Crystal, System, Theory, Remark, Result
bare copper(111), "tricarbonyl(1,3-cyclohexadiene)ruthenium adsorbed on a full inhibitor layer of 3-hexyne (bound by hexyne → C6H9* + ½ H2; 2.7 per nm²), less one molecule per cell,, 1.48 nm² supercell", r2SCAN+rVV10, "the inhibitors move aside, over an unknown barrier", "shortest adsorbate–surface H–Cu distance (H of the adsorbate, Cu of the surface) 2.35 Å; vertical position of the precursor's Ru atom relative to the topmost non-hydrogen atom of the unperturbed layer, positive above 1.5 Å; total Bader charge of the adsorbed molecule -0.09 e"
non-crystalline HfO2 with 6.7 surface OH groups per square nanometer, "reaction O-H* + GaMe3 → O-GaMe2* + CH4 (GaMe3 = trimethylgallium) at a full inhibitor layer of aniline (bound by aniline + OH* → C6H6N* + H2O; 4.2 per nm²), less one molecule per cell,, 10 Pa gas pressure, 1.19 nm² cell", transition-state theory on rev-vdW-DF2//r2SCAN+rVV10, not checked against measurements; one patch of a glass that a learned potential made; with estimated vibrations, "Arrhenius activation energy for reaction from the adsorbed state (250 °C) 0.50 eV; log10 of the rate constant from the adsorbed state in s⁻¹ at 250 °C 3.8; log10(k_rev/s⁻¹) at 250 °C -7.3; Ea for desorption of the gaseous product (Arrhenius, 250 °C) 0.04 eV; log10 k in s⁻¹ for the product desorption step at 250 °C 12.3; log10 of the reactive sticking probability at 250 °C -8.0"
pristine (100) surface of TiN, "reaction CoCp2 → C10H9Co* + H* (by C-H scission, with the H going to the surface's N; CoCp2 = bis(cyclopentadienyl)cobalt), 1.16 nm² supercell", rev-vdW-DF2//r2SCAN+rVV10, not checked against measurements, "reaction energy with the products still adsorbed, referenced to the separated reactants 0.13 eV"
"methylated amorphous SiO2 (a model of SiOCH), with 2.8 Si-CH3 and 1.4 OH per nm²", "reaction CoCp(CO)2 → Co(C5H5)(CO)* + CO (CoCp(CO)2 = dicarbonyl(cyclopentadienyl)cobalt) at a full inhibitor layer of acetic acid (bound by AcOH + OH* → C2H3O2* + H2O; 0.7 per nm²), 1.45 nm² cell, gas at 10 Pa", transition-state theory on ωB97M-V//r2SCAN+rVV10, not checked against measurements; its electronic state is in doubt; one patch of a glass that a learned potential made; the slab may have a lower form; with estimated vibrations, Arrhenius activation energy for reaction from the adsorbed state (250 °C) 1.63 eV; log10 of the rate constant from the adsorbed state in s⁻¹ at 250 °C -3.2; log10(k_rev/s⁻¹) at 250 °C 11.2; log10 of the reactive sticking probability at 250 °C -13.6
bare ruthenium(0001), "reaction Ru(EtCp)2 → C14H17Ru* + H* (by C-H scission; Ru(EtCp)2 = bis(ethylcyclopentadienyl)ruthenium) at a full inhibitor layer of 1-hexene (bound by BuCHCH2 → C6H11* + ½ H2; 4.4 per nm²), 1.57 nm² supercell", rev-vdW-DF2//r2SCAN+rVV10, not checked against measurements, "ETS relative to the separated reactants 1.66 eV; activation barrier from the adsorbed state 2.36 eV; ΔETS, inhibited minus uninhibited surface, each at its best site 3.50 eV; reaction energy with the products still adsorbed, referenced to the separated reactants 1.00 eV"
bare tungsten(110), "reaction Hf(NMe2)4 → Hf(NMe2)3* + NMe2* (Hf(NMe2)4 = tetrakis(dimethylamido)hafnium) at a full inhibitor layer of imidazole (bound by imidazole → C3H3N2* + ½ H2; 6.1 per nm²), less one molecule per cell,, 10 Pa gas pressure, 1.48 nm² cell", transition-state theory on r2SCAN+rVV10, "not checked against measurements; the inhibitors move aside, over an unknown barrier; with estimated vibrations", "lg(A/s⁻¹) for the forward reaction of the adsorbed reactant, T = 250 °C 8.2; log10 of the rate constant from the adsorbed state in s⁻¹ at 250 °C -14.1"